At the DFT-HSE06 level, a K interstitial in orthorhombic antimony triselenide (space group Pnma) shows a distance from the K atom to its nearest neighbour, Se (charge +1) of 3.01 Å.